Simulation summary

| Crystal | Space group | System | Theory | Remark | Result |
|---|---|---|---|---|---|
| FeRh2Al8(001) surface | Immm | film thickness 10.7 Å | PBEsol | not the ground state | degree of spin polarisation around E_F 7.80 %; largest local magnetic moment (spin contribution) 0.781 μ_B |
| KLaTi2O6 | P4/mmm | V_Ti⁰, cell size N_atoms = 40 | vdW-DF-cx | doubtful: the moment doesn't fit the electron count, so bands are partly filled on this k-mesh | net μ_spin per cell 3.837 μ_B; largest local magnetic moment (spin contribution) 0.831 μ_B |
| Pd5AgP | P4/mmm | Hg substituting for Ag, 1 in 4 | r2SCAN | - | DOS near E_F (about ±0.4 eV) 0.461 states/eV per atom |
| CaIrPtSi2 | P4/nmm | - | BLYP | - | DOS near E_F (about ±0.4 eV) 0.369 states/eV per atom |
| niobium-germanium | Cmcm | - | r2SCAN | - | DOS near E_F (about ±0.4 eV) 0.625 states/eV per atom |
| V5MoFe4 | P4/mmm | (110) surface, 6.2 Å film | PBEsol | - | magnetic moment per atom 0.00 μB/atom |
| Ta3NbC2N2 | P3m1 | - | LDA | - | DOS near E_F (about ±0.4 eV) 0.588 states/eV per atom |
| GeBi2S4 | R-3m | - | HSE06 | - | calculated VBM–CBM gap 1.21 eV |